DFT results

## Ca2Si (100)/ZnGeO3 (0001) heterojunction
r2SCAN+rVV10 with HSE06 band edges results
valence offset (film less substrate): 4.14 eV
conduction offset (film less substrate): 0.357 eV